WRu in P4/mmm by r2SCAN -> atomic volume 14.8 Å^3/atom
hexagonal Be₃Ga in P6̄m2, No. 187 by MACE-MPA-0 (machine-learned potential) (remark: doubtful: it relaxed to a cell whose proportions differ from the given one's by over 8%) -> atomic volume 10.3 Å^3/atom
monoclinic Fe₇Co in P2/m, No. 10 by MEAM (force field) -> atomic volume 11.7 Å^3/atom
cubic VNi₃N in Pm3̄m, No. 221 by SevenNet-l3i5 (machine-learned potential) -> atomic volume 10.4 Å^3/atom